DFT results

reaction MoCp(CO)2(NO)* + O* → Mo(CO)2(NO)* + cyclo[CH(O)CHCHCHCH]* on Mo(321) precovered with 10.8 O per nm², A = 1.67 nm² by harmonic transition-state theory on r2SCAN+rVV10//rev-vdW-DF2 (remark: the same calculation in rev-vdW-DF2 missed its lab check on clean surfaces' barriers; the surface itself rearranges; the layer rearranges into a higher form than its reference, and a lower one may exist; only an estimate, as no saddle converged; may be too fast, as any rise to the separated fragments isn't counted) → 200 °C forward rate constant per site at unit coverages, log10(k/s⁻¹) -49.2, 300 °C forward rate constant per site at unit coverages, log10(k/s⁻¹) -38.2, 400 °C forward rate constant per site at unit coverages, log10(k/s⁻¹) -30.5
the reaction HCOOH* → HCO* + OH* on Ru(0001) precovered with 2.0 CH2CHCHCH2 per nm², 1.02 nm² cell by harmonic transition-state theory on RPBE//rev-vdW-DF2 → lg(k_fwd/s⁻¹) at 200 °C 6.5, lg(k_fwd/s⁻¹) at 300 °C 7.6, lg(k_fwd/s⁻¹) at 400 °C 8.3